First-principles data

| Crystal | Space group | Method | Remark | E_mix (ref. Pb2SnSSe2 and Ge2SnSSe2, both I4mm) [meV/atom] |
|---|---|---|---|---|
| PbGe3Sn2S2Se4 | Amm2 | GGA-PBEsol | doubtful: the cell and its end members may not have kept one structure | 7.128 |